Computed values

Crystal; Symmetry; Case; lab value; Method; Remark; Result
Fe4B3; C2/c; +4.5% shear strain between [001] and [010]; -; MACE-MPA-0 (machine-learned potential); -; "strain energy 6.857 meV per atom; shearing stress 5.731 GPa"
YIr2In; P63/mmc; +1.5% uniaxial strain along [1-100]; -; PET-MAD-S 1.6 (machine-learned potential); -; atomic volume 19.7 A^3/atom
FePt2Ni; P4/mmm; -; -; WC; -; "DOS near E_F (about ±0.2 eV) 0.839 states/eV per atom; Fermi-surface average of v_F 3.342 10⁵ m/s; spin polarization ratio near the Fermi energy -56.29 %; largest single-site spin moment (m_max) 3.219 μB"
Ba2SnO4; Fddd; -; -; r²SCAN+D3(BJ); -; electron band mass 0.43 m0
Ti8MoWIr6; I4/mmm; -; -; PBEsol; -; DOS near E_F (about ±0.4 eV) 0.885 states/eV per atom
MgWMn2B4; Pmmm; on the lattice of MgCrMn2B4; -; r2SCAN; -; theoretical bandgap energy 0.00 eV
Ti5Co4Al; P4/mmm; -; -; r2SCAN; doubtful; net spin moment 0.39 μ_B/atom
UAsSb; P4/nmm; -; -; PBEsol; -; ΔH_f -0.45 eV per atom
NaAcPb2S4; Cccm; -; -; r2SCAN; -; ΔH_f -1.39 eV per atom
orthorhombic KNbO3; -; +1.5% shear strain between [001] and [100]; -; PBEsol; -; "strain energy 0.673 meV per atom; shearing stress 1.205 GPa"
D019 MoIr3; -; -1.5% uniaxial strain along [1-100]; -; r2SCAN; -; "DOS near E_F (about ±0.2 eV) 0.572 states/eV per atom; strain energy 5.754 meV per atom; uniaxial stress (+ tensile, − compressive) -8.555 GPa"
PdNS2F6; Cmmm; -; -; HSE06+D3(BJ); doubtful: the k-mesh, or the interpolation on it, may be too coarse; DOS near E_F (about ±0.2 eV) 0.064 states/eV per atom
In8N3As4P; P3m1; -; -; r2SCAN; -; ΔH_f -0.07 eV per atom
A15 V3Ga; -; spins alternating (111) planes; V3Ga (A15 (Cr3Si type), Pm-3n): density 6.6 g/cm³; PBEsol; -; "crystal density 7.010 g/cc; mean nearest-neighbour (NN) spacing 2.432 Å"
Heusler FeCo2In; Fm-3m; -; -; r2SCAN; -; net spin moment 1.37 μ_B/atom
Ag2HgSiSe3Te; Cm; -1.5% biaxial strain in the (010) plane; -; PBEsol; -; atomic volume 26.0 A^3/atom